We ran Boltzmann equation in r2SCAN+U on Cu₅MgO₈ (I4̄m2, no. 119) (remark: without scattering by spins) and found that its lattice thermal conductivity anisotropy κ_max/κ_min at 300 K (r2SCAN+U, BTE) is 1.19, its r2SCAN+U BTE phonon thermal conductivity κph in the direction of poorest heat conduction at 300 K is 12.15 W/(m·K) and its directionally averaged κL at 300 K (BTE, r2SCAN+U) is 13.67 W/(m·K). When SmBiV₂W₂O₁₂ (Pc, no. 7) is calculated with Boltzmann equation in r2SCAN+U (remark: without scattering by spins), the lattice thermal conductivity anisotropy κ_max/κ_min at 300 K (r2SCAN+U, BTE) is 1.57, the r2SCAN+U BTE phonon thermal conductivity κph in the direction of poorest heat conduction at 300 K is 2.61 W/(m·K) and the average lattice thermal conductivity at 300 K (r2SCAN+U) is 3.28 W/(m·K). When Hg2Ni3TeO8 (R-3m) is calculated with Boltzmann equation in r2SCAN+U (remark: without scattering by spins), the lattice thermal conductivity anisotropy κ_max/κ_min at 300 K (r2SCAN+U, BTE) is 1.00, the r2SCAN+U BTE phonon thermal conductivity κph in the direction of poorest heat conduction at 300 K is 2.47 W/(m·K) and the directionally averaged κL at 300 K (BTE, r2SCAN+U) is 2.48 W/(m·K).